Calculated properties

formula	symmetry	functional	result
AlZnRhIr	F4̄3m	DFT-HSE06	C44 125.3 GPa; Poisson's ratio (Voigt–Reuss–Hill average) 0.276; polycrystalline longitudinal sound velocity 5.623 km/s; polycrystalline shear wave velocity 3.129 km/s; θ_D from elastic constants 438.0 K
Cu₂AgPd₃	P3̄m1	EAM (force field)	C44 35.30 GPa; Poisson's ratio (Voigt–Reuss–Hill average) 0.377; polycrystalline longitudinal sound velocity 4.428 km/s; polycrystalline shear wave velocity 1.966 km/s; θ_D from elastic constants 272.0 K
Rh₆MgSi₄	P6̄m2	PET-MAD-S 1.6 (machine-learned potential)	C44 84.51 GPa; Poisson's ratio (Voigt–Reuss–Hill average) 0.344; polycrystalline longitudinal sound velocity 5.894 km/s; polycrystalline shear wave velocity 2.875 km/s; θ_D from elastic constants 398.8 K
Mg₂BaSb₂	I4/mmm	PET-OMAD-S (machine-learned potential)	C44 10.24 GPa; Poisson's ratio (Voigt–Reuss–Hill average) 0.291; polycrystalline longitudinal sound velocity 3.483 km/s; polycrystalline shear wave velocity 1.891 km/s; θ_D from elastic constants 202.6 K
AgYNa₂Br₆	R3	DFT-PBEsol	C44 3.70 GPa; ω_max(Γ) of the simulation cell 205.0 cm^-1; Poisson's ratio (Voigt–Reuss–Hill average) 0.304; polycrystalline longitudinal sound velocity 2.194 km/s; polycrystalline shear wave velocity 1.165 km/s; θ_D from elastic constants 123.7 K
AgBa₂Sb	R3m	PET-MAD-S 1.6+D3(BJ) (machine-learned potential)	C44 12.05 GPa; Poisson's ratio (Voigt–Reuss–Hill average) 0.317; polycrystalline longitudinal sound velocity 2.874 km/s; polycrystalline shear wave velocity 1.487 km/s; θ_D from elastic constants 141.8 K
Al₂Ga₃P₄Sb	R3m	MACE-MPA-0 (machine-learned potential)	C44 33.49 GPa; Poisson's ratio (Voigt–Reuss–Hill average) 0.297; Vickers hardness predicted by an empirical model 5.421 GPa; polycrystalline longitudinal sound velocity 5.723 km/s; polycrystalline shear wave velocity 3.078 km/s; θ_D from elastic constants 363.5 K
NiLaSb	F4̄3m	DFT (LDA)	C44 24.45 GPa; Poisson's ratio (Voigt–Reuss–Hill average) 0.310; polycrystalline longitudinal sound velocity 4.399 km/s; polycrystalline shear wave velocity 2.309 km/s; θ_D from elastic constants 272.3 K
Cd₂Cu₂Ba₃As₄	P3̄m1	MACE-MPA-0 (machine-learned potential)	C44 27.00 GPa; Poisson's ratio (Voigt–Reuss–Hill average) 0.265; polycrystalline longitudinal sound velocity 3.786 km/s; polycrystalline shear wave velocity 2.140 km/s; θ_D from elastic constants 236.4 K
Mg6CuGa	I4/mmm	SevenNet-0 (machine-learned potential)	C44 15.03 GPa; Poisson's ratio (Voigt–Reuss–Hill average) 0.389; polycrystalline longitudinal sound velocity 4.606 km/s; polycrystalline shear wave velocity 1.964 km/s; θ_D from elastic constants 243.4 K
SnInAgTe₄	I4̄	PET-OMat-S (machine-learned potential)	C44 14.89 GPa; Poisson's ratio (Voigt–Reuss–Hill average) 0.255; polycrystalline longitudinal sound velocity 2.568 km/s; polycrystalline shear wave velocity 1.473 km/s; θ_D from elastic constants 147.4 K
ZnPtAgTa	I4̄m2	PET-OMat-S (machine-learned potential)	C44 74.99 GPa; Poisson's ratio (Voigt–Reuss–Hill average) 0.429; polycrystalline longitudinal sound velocity 3.806 km/s; polycrystalline shear wave velocity 1.344 km/s; θ_D from elastic constants 179.3 K